Calculated properties

- AlBiO3 (P4mm), Ge substitutional on Bi, 1 in 8: r²SCAN substitution energy 1.4 eV
- Sn3GaLa4 (Pmm2), Pb substitutional on Ga, 1 in 4: HISS density of states within about 0.4 eV of the Fermi level 0.611 states/eV per atom